Simulation summary

formula, case, method, C Hirshfeld charge [e], S Hirshfeld charge [e], Hirshfeld charge on each H atom [e], spin population (Hirshfeld) of the carbon atom, spin population (Hirshfeld) of the sulfur atom, Hirshfeld spin population per H atom
gaseous H2CS⁻, "doublet, anion of: thioformaldehyde", ωB97X-D3(BJ), -0.35, -0.61, -0.02, 0.53, 0.39, 0.04